{"formula": "Co1 Ru1 Si4", "sg": "I41/amd", "xc": "PW91", "density of states within about 0.4 eV of the Fermi energy [states/eV per atom]": 0.494}